Simulation summary

## In₀.₂₅Ga₀.₇₅N(0001) with co-adsorbed H on surrounding sites, reaction NH2* + H* → NH3(g) (recombinative desorption) at two neighbouring top atoms (Ga-NH2 and Ga-H), 75% H coverage of the top-layer atoms, lateral cell area 1.11 nm²
r2SCAN+rVV10 results
remark: one random arrangement of the alloy
transition-state interatomic distance of the N–H bond made in the reaction: 1.43 Å
d(Ga–H) at the TS (bond cleaved): 1.81 Å
d(Ga–N) at the TS (bond cleaved): 1.94 Å
lower limit of the transition-state imaginary frequency: 1220 cm^-1

## clean Cu(111), reaction imidazole → N2C3H3* + H* (by N-H scission), 0.88 nm² supercell
r2SCAN+rVV10 results
dTS(N–H) of the bond cleaved in the reaction: 1.46 Å
lower limit of the transition-state imaginary frequency: 1331 cm^-1

## bare tetragonal W2N(001), of the β-Mo2N type, reaction aniline → NHPh* + H* (by N-H scission, on the surface's metal atoms), 1.46 nm² cell
r2SCAN+rVV10 results
remark: the slab has a lower form
dTS(N–H) of the bond cleaved in the reaction: 1.42 Å
lower limit of the transition-state imaginary frequency: 1511 cm^-1

## clean Mo(110), reaction NH3 → NH2* + H*, 1.12 nm² supercell
r2SCAN+rVV10 results
dTS(N–H) of the bond cleaved in the reaction: 1.33 Å
lower limit of the transition-state imaginary frequency: 1333 cm^-1
zero-point energy correction to the transition-state energy relative to the separated reactants: -0.09 eV

## bare TiN(100), reaction triazole → C2H2N3* + H* (by N-H scission, on the surface's metal atoms; triazole = 1,2,4-triazole), 1.16 nm² cell
r2SCAN+rVV10 results
dTS(N–H) of the bond cleaved in the reaction: 1.36 Å
lower limit of the transition-state imaginary frequency: 1193 cm^-1

## W(110) + (2×1)-O(3-fold hollow) at θ = 1/2, reaction aniline → NHPh* + H* (by N-H scission, on the surface's metal atoms), 1.13 nm² supercell
r2SCAN+rVV10 results
dTS(N–H) of the bond cleaved in the reaction: 1.37 Å
lower limit of the transition-state imaginary frequency: 1395 cm^-1